When a surface Ru atom (bonded to H, 6 Al and 4 Ru, and to C and Al of the adsorbate; 0.2 Å above the adsorbate-free surface's top heavy atom) beside intact adsorbed AlEt3 on bare, unpassivated (110) RuAl (coverage 1.00 per nm²) is calculated with RPBE ΔSCF on r2SCAN+rVV10 geometries (remark: its lab check passed, but had no case like this), the binding energy offset of the ruthenium 3d5/2 photoemission peak from the substrate's own peak is 0.15 eV.